{"compound": "L12 TiAl3", "space_group": "Pm-3m", "system": "+0.5% biaxial strain in the (001) plane", "lab value": "unstrained TiAl3 (phase not stated): band gap = 0 eV (metallic, no gap)", "method": "LDA", "calculated band gap E_g [eV]": 0.00}
{"compound": "ilmenite-type ZnSiO3", "space_group": "R-3, #148", "system": "at 10 GPa", "method": "r2SCAN+D3(BJ)", "calculated band gap E_g [eV]": 5.28}